Calculated properties

[PBEsol on HSE06 geometries] coherent epitaxial Si0.5Ge0.5 film on Si(001), interstitial H (charge +1; 8.3 Å into the Si0.5Ge0.5 from the interface; nearest its centre are H at 0.0 Å, Si at 1.6 Å and Ge at 1.7 Å) in a stack (remark: atoms' shifts narrowly missed their lab check; one small model of the interface): change in initial-state Si 2p binding energy caused by the defect at one atom 3.4 Å from its centre = 0.33 eV, mean initial-state Ge 2p core-level shift (CLS) in binding energy due to the defect for 2 atoms at 3.7 Å from its centre = 0.23 eV, change in initial-state Si 2p binding energy caused by the defect at one atom 3.8 Å from its centre = 0.25 eV, change in initial-state Ge 2p binding energy caused by the defect at one atom 3.9 Å from its centre = 0.23 eV, change in initial-state Si 2p binding energy caused by the defect at one atom 4.0 Å from its centre = 0.24 eV, change in initial-state Si 2p binding energy caused by the defect at one atom 4.1 Å from its centre = 0.23 eV